Simulation summary

At the r2SCAN with HSE06's shift level, a-Bi₂O₃-TiO₂ (34.2 mol% Bi₂O₃, balance TiO₂) (remark: a learned potential made the glass) shows a calculated Tauc gap of 3.76 eV and a refractive index at 633 nm of 2.400. At the r2SCAN with HSE06's shift level, a-SnO₂-In₂O₃-GeO₂ (19.8 mol% In₂O₃ and 9.6 mol% GeO₂, balance SnO₂) (remark: a learned potential made the glass) shows a refractive index at 633 nm of 2.086. At the r2SCAN+rVV10 level, a-Sn₀.₇₈In₀.₁₄Zn₀.₀₈O₁.₈₅ (remark: a learned potential made the glass) shows a density of 6.552 g/cm³, a Young's modulus of 129 GPa, a mean coordination of the cations of 5.77, a mean bond length of 2.081 Å and a formation energy of -1.75 eV/atom. At the r2SCAN+rVV10 level, a-Ge₂₉Se₂₇As₂₂S₂₂ (remark: a learned potential made the glass) shows a density of 4.009 g/cm³, a Young's modulus of 22.2 GPa, a mean coordination of 2.79, a mean bond length of 2.376 Å and a formation energy of -0.128 eV/atom. According to r2SCAN with HSE06's shift, amorphous Sb5S84Se11 (remark: a learned potential made the glass; this method failed a lab check: Tauc gap, between like materials) has a calculated Tauc gap of 2.05 eV. According to r²SCAN, a-Al₂O₃-HfO₂-La₂O₃ (31.9 mol% HfO₂ and 13.4 mol% La₂O₃, balance Al₂O₃) (remark: a learned potential made the glass) has a static dielectric constant of 13.4. According to r2SCAN with HSE06's shift, amorphous Ge43As27Te16Se14 (remark: a learned potential made the glass; this method failed a lab check: Tauc gap, between like materials) has a calculated Tauc gap of 0.526 eV. According to r2SCAN+rVV10, a-PbO-Bi₂O₃-Ga₂O₃ (25 mol% Bi₂O₃ and 17.9 mol% Ga₂O₃, balance PbO) (remark: a learned potential made the glass) has a density of 7.751 g/cm³, a Young's modulus of 39.2 GPa, a mean coordination of the cations of 4.37, a mean bond length of 2.201 Å and a formation energy of -1.44 eV/atom. According to r²SCAN, a-Se₅₅Sb₁₈Ge₁₆Te₁₁ (remark: a learned potential made the glass) has a static dielectric constant of 14.6. According to r2SCAN with HSE06's shift, a-ZrO₂-La₂O₃-HfO₂ (22.7 mol% La₂O₃ and 18.4 mol% HfO₂, balance ZrO₂) (remark: a learned potential made the glass) has a calculated Tauc gap of 5.24 eV and a refractive index at 633 nm of 2.108. At the r2SCAN+rVV10 level, a-Si₀.₉Zr₀.₁O₀.₃₅N₁.₁ (remark: a learned potential made the glass) shows a density of 3.262 g/cm³, a Young's modulus of 202 GPa, a mean coordination of the cations of 4.20, a mean bond length of 1.785 Å and a formation energy of -1.52 eV/atom. According to r2SCAN with HSE06's shift, amorphous La88Al12 oxide (remark: a learned potential made the glass) has a calculated Tauc gap of 5.11 eV and a refractive index at 633 nm of 2.048. According to r²SCAN, a-SnO₂-Ga₂O₃-ZnO-Al₂O₃ (26.1 mol% ZnO, 16.1 mol% Ga₂O₃ and 8.1 mol% Al₂O₃, balance SnO₂) (remark: a learned potential made the glass) has a static dielectric constant of 13.2. At the r2SCAN with HSE06's shift level, a-Se₅₂As₄₃Ag₅ (remark: a learned potential made the glass) shows a refractive index at 1550 nm of 3.114. At the r²SCAN level, amorphous La₂O₃/Al₂O₃-doped HfO₂ (9.4 mol% La₂O₃ and 8.2 mol% Al₂O₃) (remark: a learned potential made the glass) shows a static dielectric constant of 18.2. According to r2SCAN+rVV10, a-Si₀.₈₅Y₀.₀₉Al₀.₀₆O₁.₀₂N₀.₆ (remark: a learned potential made the glass) has a density of 2.889 g/cm³, a Young's modulus of 134 GPa, a mean coordination of the cations of 4.19, a mean bond length of 1.773 Å and a formation energy of -2.25 eV/atom. According to r2SCAN with HSE06's shift, amorphous Hf90Al10 oxynitride with 16% N (remark: a learned potential made the glass) has a calculated Tauc gap of 4.24 eV and a refractive index at 633 nm of 2.176. At the r2SCAN+rVV10 level, amorphous Al₂O₃-doped HfO₂ (2.6 mol% Al₂O₃) (remark: a learned potential made the glass) shows a density of 9.187 g/cm³, a Young's modulus of 157 GPa, a mean coordination of the cations of 6.34, a mean bond length of 2.095 Å and a formation energy of -3.70 eV/atom. At the r²SCAN level, amorphous Ta54Hf25Zr21 oxide (remark: a learned potential made the glass) shows a static dielectric constant of 19.2. According to r2SCAN with HSE06's shift, a-HfO₂-Al₂O₃-Lu₂O₃-SiO₂ (19.1 mol% Al₂O₃, 18.4 mol% SiO₂ and 12.5 mol% Lu₂O₃, balance HfO₂) (remark: a learned potential made the glass) has a calculated Tauc gap of 5.77 eV and a refractive index at 633 nm of 1.885. According to r2SCAN with HSE06's shift, a-SnO₂-Al₂O₃-In₂O₃ (23.6 mol% Al₂O₃ and 19.3 mol% In₂O₃, balance SnO₂) (remark: a learned potential made the glass) has a calculated Tauc gap of 2.82 eV and a refractive index at 633 nm of 1.966. At the r2SCAN+rVV10 level, amorphous Si55B45 oxide (remark: a learned potential made the glass) shows a density of 2.093 g/cm³, a Young's modulus of 42.3 GPa, a mean coordination of the cations of 3.55, a mean bond length of 1.523 Å and a formation energy of -2.78 eV/atom. At the r2SCAN+rVV10 level, a-HfO₂-Nb₂O₅-Ta₂O₅ (24.3 mol% Nb₂O₅ and 7.2 mol% Ta₂O₅, balance HfO₂) (remark: a learned potential made the glass) shows a density of 7.012 g/cm³, a Young's modulus of 101 GPa, a mean coordination of the cations of 6.07, a mean bond length of 2.044 Å and a formation energy of -3.28 eV/atom. According to r2SCAN+rVV10, amorphous Zr52Al22Ti14Sc12 oxide (remark: a learned potential made the glass) has a density of 4.707 g/cm³, a Young's modulus of 143 GPa, a mean coordination of the cations of 5.94, a mean bond length of 2.045 Å and a formation energy of -3.54 eV/atom.